First-principles data

P on Ge's site with added H near the interface of pseudomorphic Si0.5Ge0.5 on Si(001), 3.5 Å from interface 1 on the Si₀.₅Ge₀.₅ side by HSE06 (remark: one site in one model; the passivant doesn't stay bonded at the defect; not checked against measurements) → binding energy of H relative to an interstitial H 8.1 Å into the Si₀.₅Ge₀.₅, E_F at the VBM of Si₀.₅Ge₀.₅ (positive = bound) -0.01 eV, energy gained by moving H from an interstitial site 8.1 Å into Si₀.₅Ge₀.₅ to the bound site, E_F at the gap centre of Si₀.₅Ge₀.₅ 0.50 eV, binding energy (positive if bound) relative to interstitial H 8.1 Å into the Si₀.₅Ge₀.₅, Fermi level at the CBM of Si₀.₅Ge₀.₅ 0.50 eV
HfZrO₄ (space group #4), Ba_Zr center, alloy with ordered site occupancies by DD-RSH-CAM (remark: this charge state isn't settled) → d_min(Ba–O), q = +4 2.45 Å, Ba dopant offset from the lattice site at q = +4 0.44 Å, d_min(Ba–O), q = +2 2.43 Å, Ba dopant offset from the lattice site at q = +2 0.42 Å, d_min(Ba–O), q = 0 2.45 Å, Ba dopant offset from the lattice site at q = 0 0.45 Å
amorphous In-Ga-Zn oxide (In:Ga:Zn = 10:1:1), O atom (bonded to 4 In at 2.08 to 2.39 Å), defect-free, quenched sample 5 by r²SCAN (remark: such values missed their lab check; a learned potential made the glass; the sign means little, as η is near 1) → NQCC C_Q for ¹⁷O -2.26 MHz, quadrupole asymmetry parameter η 0.96
TiN (space group Fm-3m), ordered alloy with Cu on 1 of 8 Ti sites, neutral Ti7CuN8 cell of symmetry R3m, in tension along [100], other stresses relaxed by PBEsol (remark: not checked against measurements; the cell distorts with no load, and only one orientation of that was followed; earlier instabilities weren't tested; the pure host has one before its peak) → tensile σ_ideal (first true-stress peak) 21.1 GPa, nominal tensile strain at the stress maximum 10 %, change in ideal tensile strength relative to the pure host -40.6 %
a free-standing (010) film of 6 cation layers cut from polar orthorhombic (Pca21) HfO2, polar axis c, 2×1 cell, bare, doped with 2 Y for Hf and 1 O vacancy per 53 Å² cell, dopants in the outermost cation layer at the face with the higher vacuum level before doping by PBEsol on r2SCAN+rVV10 geometries (remark: not checked against measurements) → dopant formation energy with bixbyite Y₂O₃ as source and monoclinic HfO₂ as sink -0.157 eV per Y, change in vacuum level difference upon doping (initially higher-E_vac face minus initially lower-E_vac face) -1.66 eV
hydroxylated α-Al₂O₃(0001), with 15.3 bridging OH per nm², reaction O-H* + SiH3Me → O-SiH2Me* + H2 (first ligand exchange), simulation box cross-sectional area: 1.37 nm2 by RPBE//r2SCAN+rVV10 (remark: not checked against measurements) → E_ads before reaction (negative = bound) 0.16 eV, reaction energy after byproduct desorption, relative to the separated reactants -0.02 eV, reaction energy from separated reactants to separated products at the most favorable site found -0.28 eV, E(adsorbed products before desorption) − E(separated reactants) 0.00 eV, desorption energy of the gas-phase product -0.03 eV
the reaction AlH3(N(CH3)3)* → AlH2(N(CH3)3)* + H* on Al-terminated Al3Ta(110) precovered with 5.7 I per nm², 1.4 nm² cell by r2SCAN+rVV10//rev-vdW-DF2 (remark: the same calculation in rev-vdW-DF2 missed its lab check on clean surfaces' barriers; the layer rearranges into a higher form than its reference, and a lower one may exist; an adsorbed state may be short-lived) → activation barrier relative to the adsorbed reactant 0.40 eV
gas-phase NiCl₂···SiH₂I₂ adduct formed prior to ligand exchange to NiClI and SiH₂ClI, 2S+1 = 3 by ωB97X-D3(BJ) → nickel–chlorine distance for the bond that the reaction cleaves 2.14 Å, Mayer bond order for the nickel–chlorine bond that undergoes cleavage in the reaction 0.93, silicon–iodine distance for the bond that the reaction cleaves 2.46 Å, Mayer bond order for the silicon–iodine bond that undergoes cleavage in the reaction 0.99, r(Ni–I) for the bond made in the reaction 2.62 Å, Ni-I Mayer bond order (bond formed by the reaction) 0.55
a shorted capacitor of polar (Pca21) Hf0.5Zr0.5O2 (001) between W(110) electrodes, 8 cation planes thick, ordered alloy, bcc W strained to fit the film, abrupt single-domain model, polarization counted from cubic fluorite, with Ti in place of all the outermost cations at its top interface, at the top electrode by TASK on r2SCAN+rVV10 geometries (remark: the same calculation in r2SCAN+rVV10 missed its lab check; includes any change in the interface's bonding) → electron barrier change ΔΦ_n upon polarization switching (away from the electrode minus toward it) -0.43 eV
amorphous InGaZnO_x (In/Ga/Zn molar ratio 5/1/3), In atom (bonded to 6 O; 3.97 Å from the defect) at an O vacancy holding two H (charge +2; as one H on metal and a hydroxyl; the missing O was bonded to 2 In and 2 Zn; nearest metals In at 1.9 Å, Zn at 2.1 Å, Zn at 2.2 Å, In at 2.6 Å and Zn at 3.7 Å) by r²SCAN (remark: such values missed their lab check, which had only other elements; a learned potential made the glass) → indium-115 quadrupolar coupling C_Q 178 MHz, quadrupole asymmetry parameter η 0.41
β-Ga₂O₃ (space group #12), nearest-neighbor Li_Ga–Ca_Ga pair, global-minimum configuration found for each charge state by r²SCAN (remark: the supercell may bias an open shell's anisotropy; not checked against measurements) → lowest principal value of the defect elastic dipole, q = -2, Fermi energy at the valence-band maximum (expansion positive) 8.4 eV, intermediate principal value of the elastic dipole tensor (positive = expansive) for charge state -2, Fermi level at the VBM 15.4 eV, most positive principal value of the elastic dipole tensor for charge state -2, Fermi level pinned at the VBM (positive for an expansive defect) 18.2 eV
indium zinc oxide (amorphous, 1 In per 5 Zn), O atom (of a hydroxyl; neighbours Zn at 1.97 Å (which has 4 O), Zn at 2.01 Å (4 O), Zn at 2.02 Å (4 O); H at 1.032 Å; 1.03 Å from the defect) at interstitial H (charge +1; as a hydroxyl; nearest metals Zn at 2.3 Å, Zn at 2.3 Å, Zn at 2.6 Å, Zn at 2.6 Å and Zn at 2.7 Å) by LAK on r2SCAN geometries (remark: such values missed their lab check; a learned potential made the glass) → NQCC C_Q for ¹⁷O 3.40 MHz, quadrupole asymmetry parameter η 0.85
dissociation of adsorbed NH into adsorbed H and N on Pt(111) by harmonic transition-state theory on r2SCAN+rVV10//rev-vdW-DF2 (remark: the same calculation in rev-vdW-DF2 missed its lab check on barriers) → log10 of the forward rate coefficient in s⁻¹ at 200 °C 0.5, log10 of the forward rate coefficient in s⁻¹ at 300 °C 2.8, log10 of the forward rate coefficient in s⁻¹ at 400 °C 4.4, log10 of the reverse rate coefficient in s⁻¹ per surface site at 300 °C, for unit coverages of the reacting species 3.7
Ge, nearest-neighbor Va_Ge–Sb_Ge pair, at the measured lattice, charge 0, spin 1/2, about Cs symmetry, nucleus: Ge with 4 Ge at 2.45 to 2.47 Å, 4.09 Å from the atom with the most spin by PBEsol on HSE06 geometries (remark: another electronic state than HSE06's) → integrated spin magnetization in the atom's Voronoi volume 0.003 electrons
In₃AlAs₄ (space group #215), Nb_In center, alloy with ordered site occupancies by HSE06 → ZPL (h⁺ capture at q = 0) 0.54 eV, lattice relaxation energy for hole capture by the 0 charge state 0.12 eV, PL peak position for radiative hole capture by the 0 charge state 0.42 eV, emission bandwidth at 300 K for hole capture by a center of charge 0 0.18 eV
the gas-phase ligand exchange Hf(CH3)2Cl2 + Al(CH3)3 → Hf(CH3)3Cl + Al(CH3)2Cl by collision-limit rate theory on r2SCAN-D4//ωB97X-D3(BJ) (remark: not checked against measurements; no saddle was found, and the real rate may be far lower; a second search found a slower path, over a saddle) → upper limit to log₁₀ k at 100 °C (high-pressure limit, k in cm³ molecule⁻¹ s⁻¹) -13.6, upper limit to log₁₀ k at 200 °C (high-pressure limit, k in cm³ molecule⁻¹ s⁻¹) -12.5, upper limit to log₁₀ k at 300 °C (high-pressure limit, k in cm³ molecule⁻¹ s⁻¹) -11.8, upper limit to log₁₀ k at 400 °C (high-pressure limit, k in cm³ molecule⁻¹ s⁻¹) -11.3